Computed values

crystal  symmetry  case  theory  remark  result
Ga5AlP2As4  Pmm2  +3.6% shear strain between [010] and [001]  DFT-r2SCAN  -  direction-averaged hole mass mh (harmonic mean) 0.195 m_0; E(ε) − E(0) 5.627 meV per atom; shear stress component 2.278 GPa
C10H8I2N2Pt  C2/c  at 0.5 GPa  rVV10  doubtful  direction-averaged hole mass mh (harmonic mean) 2.498 m_0
tetragonal Li2RaSiSe4  #121  -  DFT-r2SCAN  -  direction-averaged hole mass mh (harmonic mean) 0.839 m_0
triclinic C30H36Br2N2O4  #2  under an applied pressure of 1.5 GPa  HISS  doubtful  direction-averaged hole mass mh (harmonic mean) 1.938 m_0
tetragonal MgAg2GeS4  #121  -  DFT-r2SCAN  -  direction-averaged hole mass mh (harmonic mean) 0.525 m_0
triclinic C10H18Br2N4S2Sn  #2  -2.4% [010] uniaxial strain  vdW-DF2  doubtful: the cells may differ in a second way, such as a distortion that only some of them made, so their differences needn't come from the stated change  direction-averaged hole mass mh (harmonic mean) 3.896 m_0
hexagonal WO3  P6/mmm  +1% biaxial strain in the (11-20) plane  MS-PBEl  doubtful  direction-averaged hole mass mh (harmonic mean) 1.895 m_0
Na2SeS  P63mc  +1.6% biaxial strain in the (10-10) plane  DFT-r2SCAN  -  direction-averaged hole mass mh (harmonic mean) 0.807 m_0; E(ε) − E(0) 1.533 meV per atom; average of the two in-plane principal stresses (tension taken as positive) 0.708 GPa